K2BaBi3O9 [#164] was studied in r2SCAN meta-GGA, where its net magnetic moment equals 0.00 μB per atom.

Ba3GeO5 [#140] was studied in r2SCAN+rVV10, where its net magnetic moment equals 0.00 μB per atom.

Within r2SCAN meta-GGA, PaC2 [I4/mmm] is found to have a net magnetic moment of 0.00 μB per atom.

Sc3S [#63] was studied in r2SCAN+rVV10 (remark: the magnetic order is undecided), where its net magnetic moment equals 0.00 μB per atom.

Within r2SCAN+rVV10, RbCdBi [P4/nmm] is found to have a net magnetic moment of 0.00 μB per atom.

Within r2SCAN meta-GGA, Fe3Ga2 [#166] is found to have a net magnetic moment of 1.31 μB per atom.

Zr2Pd3Cd [#99] was studied in r2SCAN meta-GGA, where its net magnetic moment equals 0.00 μB per atom.

Ca5TiSn4(BO3)10 [#2] was studied in r2SCAN meta-GGA, where its net magnetic moment equals 0.00 μB per atom.

ludwigite-type Ni5HfO4(BO3)2 was studied in r2SCAN+U, where its net magnetic moment equals 0.00 μB per atom.

luzonite-type In0.25Ga0.75N was studied in HSE06 hybrid DFT, where its net magnetic moment equals 0.00 μB per atom.

orthorhombic Sb2Se3 [Pnma] was studied in r2SCAN meta-GGA, where its net magnetic moment equals 0.00 μB per atom.

Ca2GeO4 [#227] was studied in r2SCAN meta-GGA, where its net magnetic moment equals 0.00 μB per atom.

Within r2SCANh, Mg15HgZn8Se16S8 [P1] is found to have a net magnetic moment of 0.00 μB per atom.

Within r2SCAN+rVV10, TaXe8I7F56 [#79] is found to have a net magnetic moment of 0.00 μB per atom.

TiAl4C4 [#164] was studied in r2SCAN meta-GGA, where its net magnetic moment equals 0.00 μB per atom.

Within r2SCAN+rVV10, SrSn3Se4 [R-3m] is found to have a net magnetic moment of 0.00 μB per atom.

Ru5ZnSn4 [P4/mmm] was studied in r2SCAN meta-GGA, where its net magnetic moment equals 0.00 μB per atom.

CrNi27Si26 [#221] was studied in DFT (PBEsol) (remark: the magnetic order is undecided), where its net magnetic moment equals 0.04 μB per atom.

Within r2SCAN meta-GGA, Ru4Rh5 [#166] is found to have a net magnetic moment of 0.00 μB per atom.

Within r2SCAN meta-GGA, Ba9Sn3O2 [P-3m1] (remark: the magnetic order is undecided) is found to have a net magnetic moment of 0.08 μB per atom.

Ge2ON2 [#36] was studied in r2SCAN meta-GGA, where its net magnetic moment equals 0.00 μB per atom.

Within r2SCAN meta-GGA, HfTa2AlC2 [#194] is found to have a net magnetic moment of 0.00 μB per atom.

CsMn4Cl9 [#88] was studied in r2SCAN+U+rVV10, where its net magnetic moment equals 0.00 μB per atom.

Lu(SeO3)F [P21/c] was studied in HSE06 hybrid DFT, where its net magnetic moment equals 0.00 μB per atom.